Crystal  Case  Theory  Remark  Reaction energy of the ligand's uptake [eV]
clean (100) surface of MgO  reaction Mg* + Hacac(g) → Mg(acac)* + H* (on O) at a top Mg atom (originally bonded to 5 O), 1.41 nm² cell  HSE06-D3(BJ)//r2SCAN+rVV10  not checked against measurements  -1.59
CuCl2 surface with (001) orientation  reaction Cu(dmae)* + Cl* + Hdmae(g) → Cu(dmae)2* + HCl(g) (dmae = 2-dimethylaminoethoxide) at a top Cu atom (originally bonded to 4 Cl), 1.67 nm² cell  rev-vdW-DF2//r2SCAN+rVV10  not checked against measurements; a ligand is more a radical than an anion; a lower magnetic state may exist; a state may be metastable; its electronic state is in doubt  0.52
clean bixbyite In2O3(111)  reaction In* + HCOOH(g) → In(HCOO)* + H* (on O) at a top In atom (originally bonded to 5 O), 1.78 nm² cell  ωB97M-V//r2SCAN+rVV10  not checked against measurements; a state may be metastable  -2.33
bare amorphous Al2O3 surface  reaction AlCl3* + CO(g) → AlCl3(CO)* at a top Al atom (originally bonded to 3 O), 1.11 nm² cell  r2SCAN+rVV10  not checked against measurements; a state may be metastable; one patch of a glass that a learned potential made  -0.17
fluorinated bixbyite Y2O3(111), with 3.1 F per nm²  reaction Y(CH3)* + F* + Al(CH3)3(g) → Y(CH3)2* + AlF(CH3)2(g) at a top Y atom (originally bonded to 3 O and 3 F), 1.94 nm² cell  r2SCAN+rVV10  not checked against measurements; a state may be metastable  0.92
HfO2(-111) (monoclinic, chlorinated surface, 9.2 Cl/nm²)  reaction Hf(Me2amd)* + Cl* + H(Me2amd)(g) → Hf(Me2amd)2* + HCl(g) (Me2amd = N,N'-dimethylacetamidinate) at a top Hf atom (originally bonded to 4 O and 3 Cl), 1.31 nm² cell  rev-vdW-DF2//r2SCAN+rVV10  not checked against measurements; includes the strain of a crowded layer; may include a rearrangement of the surface  0.33
NiCl2(10-14)  reaction Ni(dmae)* + Cl* + Hdmae(g) → Ni(dmae)2* + HCl(g) (dmae = 2-dimethylaminoethoxide) at a top Ni atom (originally bonded to 5 Cl), 1.44 nm² cell  r2SCAN+rVV10  not checked against measurements  -0.36
amorphous AlOF (a-AlOF)  reaction AlH2* + F* + SiH4(g) → AlH3* + SiH3F(g) at a top Al atom (originally bonded to 4 F and 2 O), in a rebuilt form of the surface, 1.39 nm² cell  ωB97M-V//r2SCAN+rVV10  not checked against measurements; a state may be metastable; one site of one small amorphous model  2.32
LaCl3 surface with (10-10) orientation  reaction La* + pyridine(g) → La(py)* (py = pyridine) at a top La atom (originally bonded to 8 Cl), 1.96 nm² cell  r2SCAN+rVV10  not checked against measurements  -1.29
YF3 surface with (010) orientation  reaction Y* + F* + CH4(g) → Y(CH3)* + HF(g) at a top Y atom (originally bonded to 8 F), 1.66 nm² cell  rev-vdW-DF2//r2SCAN+rVV10  not checked against measurements  2.87
MgCl2 surface with (10-14) orientation  reaction Mg(Me2amd)* + Cl* + H(Me2amd)(g) → Mg(Me2amd)2* + HCl(g) (Me2amd = N,N'-dimethylacetamidinate) at a top Mg atom (originally bonded to 5 Cl), 1.56 nm² cell  ωB97M-V//r2SCAN+rVV10  not checked against measurements  0.42
SrF2(111)  reaction Sr(CH3)* + F* + CH4(g) → Sr(CH3)2* + HF(g) at a top Sr atom (originally bonded to 7 F), 1.29 nm² cell  r2SCAN+rVV10  not checked against measurements  3.22
ZnF2(110) with one added ZnF2 unit  reaction Zn(CH3)* + F* + Al(CH3)3(g) → Zn(CH3)2* + AlF(CH3)2(g) at the added Zn atom (originally bonded to 5 F), 1.65 nm² cell  rev-vdW-DF2//r2SCAN+rVV10  not checked against measurements; a state may be metastable  -0.22
GaF3(01-12) at its fivefold site  reaction GaCl* + F* + HCl(g) → GaCl2* + HF(g) at a top Ga atom (originally bonded to 5 F), 2.01 nm² cell  rev-vdW-DF2//r2SCAN+rVV10  not checked against measurements; a state may be metastable  0.21
GaN(0001), with three Cl for every four top Ga atoms  reaction Ga* + Cl* + CH4(g) → Ga(CH3)* + HCl(g) at a top Ga atom (originally bonded to 3 N and 2 Cl), 1.05 nm² cell  HSE06-D3(BJ)//r2SCAN+rVV10  not checked against measurements; the polar slab has an unscreened field  1.32
F-terminated m-ZrO2(-111) (18.0 F nm⁻²)  reaction ZrI3* + F* + HI(g) → ZrI4* + HF(g) at a top Zr atom (originally bonded to already come out onto the surface, 6.4 Å from its site, and has 6 F), in a rebuilt form of the surface, 1.33 nm² cell  RPBE//r2SCAN+rVV10  not checked against measurements; a state may be metastable; includes a rearrangement of the surface; the surface has many rebuilt forms, and lower ones may exist; the surface is metastable, as it has a lower form  0.82